Calculated properties

The point defect As_Zn in zinc-blende ZnSe (q = +1, without phonon-carrier scattering) was studied in HSE06 (partly with r2SCAN force constants) + T-matrix and Boltzmann transport (remark: the same calculation in r2SCAN missed its lab check on dopants that give free carriers; the defect's scattering is probably a little low; from a small supercell, whose images affect the defect strongly), where its defect density required to reduce the lattice thermal conductivity by 10% at room temperature equals 8.3e+18 per cm³ and its defect density required to reduce the lattice thermal conductivity by 50% at room temperature equals 1.5e+20 per cm³.

Within DFT (r2SCAN), the 12 O atoms (those within 4 Å of the defect) at interstitial H (charge -1; as H on metal; nearest metals Zn at 1.7 Å, Ga at 1.9 Å, Ga at 2.8 Å, In at 2.8 Å and Zn at 2.9 Å) in In-Ga-Zn oxide (amorphous, 1:3:6 metal atomic ratio) (remark: not checked against measurements; a learned potential made the glass; usually not the lowest form at this charge; without the cell's charged background, about 0.2 eV higher per unit of positive charge) is found to have a site-averaged initial-state O 1s CLBE shift relative to the same sites without the defect of -0.08 eV.